Calculated properties

When Co3V (I4/mmm) is calculated with DFT-PBEsol, the density of states N(E) averaged over approximately EF ± 0.2 eV is 1.145 states/eV per atom, the mean carrier speed at the Fermi energy is 2.347 10⁵ m/s, the spin polarization near the Fermi level is -22.28 %, the G_VRH is 126.6 GPa, the Young's modulus (Voigt–Reuss–Hill average) is 321.8 GPa and the elastic constant C11 is 336.1 GPa.
We ran DFT-r2SCAN on NpOSe (P4/nmm) (+2.4% strain along [100], no Poisson relaxation) (remark: doubtful: the cells may be in different spin or electronic states, so their differences needn't come from the stated change) and found that its density of states N(E) averaged over approximately EF ± 0.2 eV is 0.079 states/eV per atom, its spin polarization near the Fermi level is 83.08 % and its largest single-site spin moment (m_max) is 3.136 μ_B.
We ran DFT-PBEsol on CN2Nb3W (Imm2) and found that its density of states N(E) averaged over approximately EF ± 0.2 eV is 0.364 states/eV per atom.
We ran rVV10 on S3Sb (Cmcm) and found that its density of states N(E) averaged over approximately EF ± 0.2 eV is 0.570 states/eV per atom.
We ran DFT-r2SCAN on RuTa3 (P4/mmm) (biaxially strained by -1.5% in the (001) plane) and found that its density of states N(E) averaged over approximately EF ± 0.2 eV is 0.403 states/eV per atom, its mean carrier speed at the Fermi energy is 5.867 10⁵ m/s, its energy relative to the unstrained structure is 9.945 meV atom⁻¹ and its average in-plane stress (tensile positive) is -6.182 GPa.
We ran DFT-HSE06 on AuPd2V (P4/mmm) and found that its density of states N(E) averaged over approximately EF ± 0.2 eV is 0.696 states/eV per atom and its mean carrier speed at the Fermi energy is 4.670 10⁵ m/s.
We ran LAK on HfSe6Zr2 (P-3m1) and found that its density of states N(E) averaged over approximately EF ± 0.2 eV is 0.218 states/eV per atom.
We ran DFT-r2SCAN on Al5Ni4Ti (P4/mmm) (biaxially strained by -1% in the (001) plane) and found that its density of states N(E) averaged over approximately EF ± 0.2 eV is 0.471 states/eV per atom, its energy relative to the unstrained structure is 2.058 meV atom⁻¹ and its average in-plane stress (tensile positive) is -2.354 GPa.
When Cr3Si-type Nb3Sb is calculated with WC, the density of states N(E) averaged over approximately EF ± 0.2 eV is 0.589 states/eV per atom.
We ran DFT-r2SCAN on Au3Te4V (P-42m) and found that its density of states N(E) averaged over approximately EF ± 0.2 eV is 0.231 states/eV per atom.
When Ru3Si2Zn (P4/mmm) is calculated with DFT (LDA), the density of states N(E) averaged over approximately EF ± 0.2 eV is 0.633 states/eV per atom.
When BaCa3Sr2 (P4/mmm) (biaxially strained by -1% in the (100) plane) is calculated with DFT-HSE06, the density of states N(E) averaged over approximately EF ± 0.2 eV is 1.132 states/eV per atom, the energy relative to the unstrained structure is -0.125 meV atom⁻¹ and the average in-plane stress (tensile positive) is 0.001 GPa.
We ran DFT-r2SCAN on Ag6AlMg (P4/mmm) and found that its density of states N(E) averaged over approximately EF ± 0.2 eV is 0.279 states/eV per atom.
We ran DFT-r2SCAN on Ni2Sc2Zn (Immm) (at p = 2 GPa) and found that its density of states N(E) averaged over approximately EF ± 0.2 eV is 0.590 states/eV per atom.
We ran MS-PBEl on GeNi2Zr (P63/mmc) and found that its density of states N(E) averaged over approximately EF ± 0.2 eV is 0.699 states/eV per atom.
We ran DFT-PBEsol on GeO6Sr2V (Fm-3m) (+1.5% [001]/[110] shear strain) and found that its density of states N(E) averaged over approximately EF ± 0.2 eV is 0.425 states/eV per atom, its spin polarization near the Fermi level is 100 %, its largest single-site spin moment (m_max) is 0.966 μ_B, its energy relative to the unstrained structure is 0.986 meV atom⁻¹ and its τ_shear is 1.899 GPa.
When Al4CoRu3 (I4/mmm) (biaxially strained by +1% in the (110) plane) is calculated with DFT-r2SCAN, the density of states N(E) averaged over approximately EF ± 0.2 eV is 0.610 states/eV per atom, the energy relative to the unstrained structure is 2.944 meV atom⁻¹ and the average in-plane stress (tensile positive) is 3.758 GPa.
We ran SCAN+rVV10 on NScTi (P-6m2) (at p = 10 GPa) (remark: doubtful: the average over energy may be far from the value at the Fermi level itself, and can even change the other way) and found that its density of states N(E) averaged over approximately EF ± 0.2 eV is 0.357 states/eV per atom.
When ZnSnBi2 (Pmmn) (+2% uniaxial strain along [001], other dimensions held) is calculated with DFT-HSE06, the density of states N(E) averaged over approximately EF ± 0.2 eV is 0.397 states/eV per atom.
We ran DFT-HSE06 on Cs2CuTe2 (C2/m) and found that its density of states N(E) averaged over approximately EF ± 0.2 eV is 0.296 states/eV per atom.
When D022 VPt3 (I4/mmm) (+1.5% biaxial strain in the (100) plane, other dimensions held) is calculated with DFT-r2SCAN, the density of states N(E) averaged over approximately EF ± 0.2 eV is 0.780 states/eV per atom, the mean carrier speed at the Fermi energy is 3.931 10⁵ m/s, the spin polarization near the Fermi level is 45.00 %, the largest single-site spin moment (m_max) is 1.378 μ_B, the energy relative to the unstrained structure is 10.92 meV atom⁻¹ and the average in-plane stress (tensile positive) is 7.727 GPa. Experimentally, unstrained VPt3 (phase not stated) has an ordered moment of 1 μB (for V, 1.7 K, atomically ordered).
When PtRu (Pm-3m) is calculated with r2SCAN-L, the density of states N(E) averaged over approximately EF ± 0.2 eV is 1.461 states/eV per atom and the mean carrier speed at the Fermi energy is 3.948 10⁵ m/s.
When Al2C2Cr3Nb (P3m1) is calculated with DFT-HSE06, the density of states N(E) averaged over approximately EF ± 0.2 eV is 0.304 states/eV per atom, the G_VRH is 143.8 GPa, the Young's modulus (Voigt–Reuss–Hill average) is 350.1 GPa, the elastic constant C11 is 384.8 GPa, the elastic constant C12 is 105.2 GPa and the elastic constant C13 is 131.9 GPa.
When Pt7Ti (I4/mmm) (biaxially strained by +0.5% in the (001) plane) is calculated with vdW-DF2, the density of states N(E) averaged over approximately EF ± 0.2 eV is 0.933 states/eV per atom.
When Pd5Pt (C2/m) is calculated with DFT (LDA), the density of states N(E) averaged over approximately EF ± 0.2 eV is 2.121 states/eV per atom.
When Ge3U (Pm-3m) is calculated with PBEsol+SOC, the density of states N(E) averaged over approximately EF ± 0.2 eV is 1.193 states/eV per atom.
When AgPd2Zn (Fm-3m) (starting from the Fm-3m structure) is calculated with optB88-vdW, the density of states N(E) averaged over approximately EF ± 0.2 eV is 0.214 states/eV per atom and the mean carrier speed at the Fermi energy is 8.754 10⁵ m/s.
When Mg4CuPdGe2 (P-6m2) (+1% uniaxial strain along [1-100]) is calculated with DFT-PBEsol, the density of states N(E) averaged over approximately EF ± 0.2 eV is 0.354 states/eV per atom, the energy relative to the unstrained structure is 0.273 meV atom⁻¹ and the uniaxial stress (tension positive) is 0.564 GPa.
We ran DFT-r2SCAN on YScAu2Ge2 (P3m1) (remark: doubtful: the average over energy may be far from the value at the Fermi level itself, and can even change the other way) and found that its density of states N(E) averaged over approximately EF ± 0.2 eV is 0.335 states/eV per atom.
When InPuRh (P-62m) is calculated with optB88-vdW (remark: not the ground state), the density of states N(E) averaged over approximately EF ± 0.2 eV is 2.547 states/eV per atom, the spin polarization near the Fermi level is 74.89 % and the largest single-site spin moment (m_max) is 5.096 μ_B.
We ran TM on AlCo3Nb2 (P4/mmm) and found that its density of states N(E) averaged over approximately EF ± 0.2 eV is 0.853 states/eV per atom.
When AgTi7 (Fm-3m) is calculated with revTPSS, the density of states N(E) averaged over approximately EF ± 0.2 eV is 1.886 states/eV per atom.